Calculated properties

the Ti-O cleavage reaction in the wet etch of Ti silicate by aqueous HF₂⁻ (model cluster Ti(OH)₃-OSi(OH)₃) (extra explicit waters: 3, etchant: 1 M, path: new group binds to the metal first) was studied in ωB97M-V/C-PCM//B3LYP-D4 (remark: this method missed its lab check; the metal has fewer neighbors than in many solids, so may react far more easily than its film; the metal may hold too few waters; ωB97M-V's barriers on metals are below measured ones; forms with a further bridge, which can be much lower, were left out), where its Gibbs energy barrier at 25 °C (largest rise from the reactants or any minimum reached first) equals 37.3 kJ/mol and its log10 of the Eyring rate per bond in s⁻¹ (25 °C, 1 mol/L of etchant) equals 6.3.
Within DLPNO-CCSD(T)/CBS//B3LYP-D4 plus ωB97M-V/SMD solvation, F⁻-assisted H₂O₂ oxidation of the Si–H bond in Si(SiH₃)₂F-H in water (Si cluster model) (1 mol dm⁻³ preassociated etchant, 3 further water molecules treated explicitly, oxidation in more than one elementary step) (remark: this method missed its lab check) is found to have a Gibbs energy barrier at 25 °C (largest rise from the reactants or any minimum reached first, even off the path) of 73.5 kJ/mol and a log10 of the Eyring rate per bond in s⁻¹ (25 °C, 1 mol/L of preassociated etchant) of -0.1.